Simulation summary

Calculations on GdSi on ZnSe(001) with r2SCAN with HSE06 band edges (remark: this method failed a lab check: a barrier's change between two contacts on one III–V crystal; this method failed a lab check: a barrier's change between two nitrides or other such compounds on Si or Ge; 4f levels left out) yield a Schottky barrier to the conduction band of 0.566 eV and a Schottky barrier to the valence band of 1.72 eV.
With r2SCAN+rVV10, we obtain for Cu(111) on TiO2(101) (rutile structure) (remark: this method failed a lab check: a work of adhesion's change between two substrates) a work of interfacial separation per unit area of 1.05 J/m^2, an adhesion energy W<sub>ad</sub> (capped at twice the metal's surface energy) of 1.05 J/m^2 and a wetting angle of 116 degrees.
Calculations on Ba0.5Pb0.5SnO3/SrSnO3 on BaTiO3(001) with a dielectric-dependent hybrid + SOC yield a valence band offset (first layer relative to the second layer) of 0.854 eV, a calculated bandgap of the first layer of 3.15 eV and a calculated bandgap of the second layer of 4.50 eV.
Calculations on a film of AlSr on amorphous ZrO<sub>2</sub> with r²SCAN (remark: a learned potential made the glass; this method failed a lab check: effective work function on HfO₂) yield an effective work function (EWF) of 3.48 eV.
With r2SCAN+rVV10, we obtain for fcc Cu(100) with a L12 HfIr<sub>3</sub>(100) overlayer, fit 2 an interface separation energy of 3.92 J/m^2, a shortest interatomic distance across the interface of 2.41 Å and a contact potential difference V<sub>CPD</sub> of 0.645 eV.
Calculations on a film of Cu(111) on SrF<sub>2</sub>(111) with r2SCAN+rVV10 (remark: this method failed a lab check: a work of adhesion's change between two substrates) yield a work of interfacial separation per unit area of 0.460 J/m^2, an adhesion energy W<sub>ad</sub> (capped at twice the metal's surface energy) of 0.461 J/m^2 and a wetting angle of 139 degrees.
Calculations on a vertical MgCl<sub>2</sub>/ZrNBr heterostructure of monolayers with r2SCAN+rVV10 yield a binding energy per unit area of 10.8 meV/Å², a separation between the two sheets of 3.46 Å and an interface dipole of -0.0270 eV.
Calculations on In0.375Ga0.625As/In0.5Ga0.5As on In0.375Ga0.625As(001) with HSE06 + SOC yield a conduction band offset (second layer relative to the first layer) of -0.00256 eV, a valence band offset (first layer relative to the second layer) of -0.0323 eV, a calculated bandgap of the first layer of 0.743 eV and a calculated bandgap of the second layer of 0.708 eV.
With r2SCAN+rVV10, we obtain for Im-3m Mo(111) on Pnma Sb2S3(100) (remark: this method failed a lab check: work of separation) an interface separation energy of 2.87 J/m^2.
Calculations on CsCl-type TlCl(110) with a cubic GaSb(110) overlayer with r2SCAN+rVV10 yield an interface separation energy of 0.334 J/m^2, a shortest interatomic distance across the interface of 2.34 Å and an interface dipole of 0.258 eV.
Calculations on a vertical ZrSe<sub>3</sub>/BiITe heterostructure of monolayers with r2SCAN+rVV10 yield a binding energy per unit area of 13.9 meV/Å², a separation between the two sheets of 3.61 Å and an interface dipole of -0.00881 eV.
With r2SCAN with HSE06 band edges, we obtain for the InP(110)/RuO<sub>2</sub> interface (remark: this method failed a lab check: a barrier's change between two contacts on one III–V crystal; this method failed a lab check: a barrier's change between two nitrides or other such compounds on Si or Ge) a Schottky barrier to the conduction band of -0.163 eV and a Schottky barrier to the valence band of 1.50 eV.
Calculations on a film of Pb<sub>3</sub>Tc on amorphous Al<sub>2</sub>O<sub>3</sub> with r²SCAN (remark: a learned potential made the glass; this method failed a lab check: effective work function on HfO₂) yield an effective work function (EWF) of 4.11 eV.
With r2SCAN+rVV10, we obtain for Cmcm ZrGe2(001) on Fddd TiSi2(111) an interface separation energy of 1.77 J/m^2, a shortest interatomic distance across the interface of 2.40 Å and a contact potential difference V<sub>CPD</sub> of -0.254 eV.
Calculations on cubic CoSi(100) with a fcc Pt(100) overlayer with r2SCAN+rVV10 yield an interface separation energy of 4.38 J/m^2, a shortest interatomic distance across the interface of 2.26 Å and a contact potential difference V<sub>CPD</sub> of 1.23 eV.
Calculations on Pnma GeSe(001) on Cmc21 HfGeTe4(010) with r2SCAN+rVV10 yield an interface separation energy of 0.209 J/m^2, a shortest interatomic distance across the interface of 2.96 Å and an interface dipole of 0.0437 eV.
Calculations on tetragonal AlInP<sub>2</sub>(100) [zincblende (110)] with a chalcopyrite AgGaTe<sub>2</sub>(101) overlayer with r2SCAN+rVV10 yield an interface separation energy of 0.662 J/m^2, a shortest interatomic distance across the interface of 2.36 Å and an interface dipole of 0.0863 eV.
With r²SCAN, we obtain for TaW [Fd-3m, cubic] a shear modulus of elasticity of 75 GPa and a Young's modulus of 206 GPa.
Calculations on F-43m BeTe(110) on P63/mmc WSe2(0001) with r2SCAN+rVV10 with HSE06 band edges yield a valence band offset (film relative to the substrate) of -0.384 eV and a conduction band offset (film relative to the substrate) of 0.585 eV.
With r2SCAN+rVV10, we obtain for tetragonal CsAgO(101) with an orthorhombic Ta<sub>3</sub>N<sub>5</sub>(001) overlayer an interface separation energy of 1.03 J/m^2, a shortest interatomic distance across the interface of 1.97 Å and an interface dipole of 2.22 eV.
Calculations on tetragonal Bi<sub>2</sub>O<sub>2</sub>Te(101) with an α-Pt<sub>2</sub>Si(101) overlayer with r2SCAN+rVV10 (remark: this method failed a lab check: work of separation) yield an interface separation energy of 1.21 J/m^2.
Calculations on rhombohedral Ba<sub>3</sub>As<sub>2</sub>O<sub>8</sub>(0001) with a hexagonal MoSe<sub>2</sub>(0001) overlayer with r2SCAN+rVV10 yield an interface separation energy of 0.324 J/m^2, a shortest interatomic distance across the interface of 3.60 Å and an interface dipole of 0.359 eV.
With r2SCAN+rVV10 with HSE06 band edges, we obtain for hexagonal MoS<sub>2</sub>(0001)/tetragonal GeO<sub>2</sub>(110) a valence band offset (film relative to the substrate) of 3.45 eV and a conduction band offset (film relative to the substrate) of 1.14 eV.
Calculations on ferroelectric orthorhombic ZrO<sub>2</sub>(100) with a cubic V<sub>3</sub>Sn(100) overlayer with r2SCAN+rVV10 (remark: this method failed a lab check: work of separation) yield an interface separation energy of 2.49 J/m^2.